Computed values

CS2 (Pnma, No. 62) by HSE06+D3 → crystallographic density Dx 1.413 g/cc, average nearest-neighbor distance 1.542 Å, cell parameter a 8.970 Å, unit-cell parameter b 6.871 Å, unit-cell parameter c 5.806 Å, mean first-shell distance at the S site 1.542 Å [experiment: CS2 (Cmce): density 1.554 g/cm³]